MnPt$_2$AsF$_3$ (Pc, #7)
functional: r²SCAN+rVV10
heat of formation: -1.7 eV/atom

zirconium tetrafluoride (P$\bar{1}$, #2), treated as non-magnetic
functional: r²SCAN+rVV10
heat of formation: -4.0 eV/atom
observed: ZrF4 (monoclinic, C2/c): formation enthalpy = -1911.3 kJ/mol, or -3.9619 eV/atom (298 K)

CaY$_2$HfSe$_6$ (P2$_1$/c, #14)
functional: DFT-r2SCAN
heat of formation: -2.0 eV/atom

tetragonal AlCdCuBaSe4 (I-4)
functional: r²SCAN+rVV10
heat of formation: -1.1 eV/atom

BiRhRuO$_6$ (Cc, #9)
functional: r²SCAN+rVV10
heat of formation: -1.1 eV/atom

ScNbN$_2$ (R3m, #160)
functional: DFT-r2SCAN
heat of formation: -1.8 eV/atom

Cu$_3$ScO$_3$ (P$\bar{1}$, #2)
functional: DFT-r2SCAN
heat of formation: -1.6 eV/atom

magnesium telluride (Pnnm, #58)
functional: r²SCAN+rVV10
heat of formation: -1.0 eV/atom
observed: MgTe (wurtzite, P63mc): formation enthalpy = -1.084 eV/atom (298 K)

Co2Sb2Se5 (P21/m)
functional: r²SCAN+rVV10
heat of formation: -0.3 eV/atom

Na$_5$Hf$_3$Ti$_4$Te$_{14}$ (R$\bar{3}$m, #166)
functional: DFT-r2SCAN
heat of formation: -1.0 eV/atom

Cu$_2$Zn$_2$O$_3$ (Amm2, #38), treated as non-magnetic
functional: r²SCAN+U
heat of formation: -1.1 eV/atom

CuNi3O4 (I4/mmm)
functional: DFT-HSE06
heat of formation: -1.2 eV/atom

Cs$_2$EuO$_2$ (P$\bar{1}$, #2)
functional: DFT-r2SCAN
heat of formation: -1.9 eV/atom

RhOSe (P$\bar{3}$m1, #164)
functional: r²SCAN+rVV10
heat of formation: -0.5 eV/atom

Co$_3$Ni$_4$ (I4/mmm, #139)
functional: DFT-r2SCAN
heat of formation: 0.0 eV/atom

KOsBeH$_7$ (P$\bar{1}$, #2)
functional: DFT-r2SCAN
heat of formation: -0.2 eV/atom

Er$_2$TiS$_5$ (Pbam, #55)
functional: r²SCAN+rVV10
heat of formation: -2.0 eV/atom

alpha-zinc pyrovanadate (C2/c, #15)
functional: DFT-r2SCAN
heat of formation: -2.2 eV/atom

TaSiO$_4$ (P1, #1)
functional: DFT-r2SCAN
heat of formation: -2.9 eV/atom

Ca$_9$SiSb$_2$N$_2$ (P$\bar{3}$m1, #164)
functional: DFT-r2SCAN
heat of formation: -1.0 eV/atom

MnFeV$_2$O$_6$ (P1, #1)
functional: r²SCAN+U
heat of formation: -2.2 eV/atom

Sr$_3$Y$_2$P$_4$ (Pmc2$_1$, #26)
functional: DFT-r2SCAN
heat of formation: -1.5 eV/atom

Ca$_2$C (P4$_2$/mnm, #136)
functional: DFT-r2SCAN
heat of formation: 0.2 eV/atom

Cu$_2$In$_2$O$_5$ (P2$_1$2$_1$2, #18)
functional: r²SCAN+U
heat of formation: -1.4 eV/atom